Calculated properties

Within r2SCAN meta-GGA, a tantalum-on-niobium substitution in a sheet of HfNb2Se6 (hafnium niobium selenide) (substituted fraction x = 1/6) (remark: doubtful: the cells may differ in a second way, such as a distortion that only some of them made, so their differences needn't come from the stated change) is found to have a thickness between the outermost atoms of 3.635 Å and a ⟨dNN⟩ (dopant site, 6-fold coordination) of 2.595 Å.

Within DFT-LDA, a sheet of monoclinic MnCo2Se6 (manganese cobalt selenide) in C2/m (2-layer-thick film) is found to have a calculated VBM–CBM gap of 0.00 eV.